Formula	Case	Method	¹³C Fermi contact term a [MHz]	b(¹³C) (where A∥ = a + 2b) [MHz]	Spin-up minus spin-down electron count in the atom's Voronoi cell [electrons]
4H-carborundum	substitutional chromium on the silicon site, 4H polytype, charge -2, spin 2, on the quasi-cubic site of Si, about C3v symmetry, nucleus: C with 3 Si at 1.81 to 1.83 Å and 1 Cr at 2.07 Å, 2.07 Å from the atom with the most spin, mean of 3 alike	PBEsol on HSE06 geometries	-7.82	-0.78	0.043